At the r2SCAN ΔSCF on r2SCAN+rVV10 geometries level, a C atom (bonded to 2 C and F; one of 2 alike) of intact adsorbed hexafluorobutadiene on amorphous Al2O3 with 7.2 F atoms/nm² (surface coverage 0.90 nm⁻²) (remark: its lab check passed, but had no case like this; one small patch, and a learned potential made the glass; the surface is metastable, as it has a lower form) shows a C 1s binding energy (referenced to the vacuum level of the adsorbate-free surface, calibrated to one measured line) of 294.36 eV.